Computed values

Formula & System & Functional & Remark & Result \\
\hline
dissociation of VO⁻ into V⁻ and O in the gas phase & - & ωB97M-V//ωB97X-D3(BJ) & not checked against measurements; unsure, as CCSD(T) disagrees & dissociation energy at 0 K 6.74 eV \\
reaction Sn(O$_{2}$CH)(g) + e⁻ → Sn(g) + O$_{2}$CH⁺(g, rearranged) + 2e⁻ & - & CCSD(T)//ωB97X-D3(BJ) & not checked against measurements; an atom's spin-orbit lowering may be too small & thermochemical threshold energy at 0 K 11.63 eV \\
bare W(110) slab & butanethiol adsorbed, in-plane cell area 1.13 nm² & transition-state theory on r2SCAN+rVV10 & - & Arrhenius activation energy of molecular desorption (250 °C) 2.08 eV; log10 of the prefactor of molecular desorption in s⁻¹ (250 °C) 18.3; log10 of the rate constant of molecular desorption in s⁻¹ (150 °C) -6.5; log10 of the rate constant of molecular desorption in s⁻¹ (250 °C) -1.8; log10 of the rate constant of molecular desorption in s⁻¹ (350 °C) 1.4; log10 of the rate constant of molecular desorption in s⁻¹ (450 °C) 3.7 \\
monolayer SnS in the SnS-type structure & at -1% biaxial strain, in a form with the cell's two metals shifted opposite ways, on the polar form's lattice & r²SCAN & not checked against measurements & energy relative to the polar form 91.15 meV per 4-atom cell \\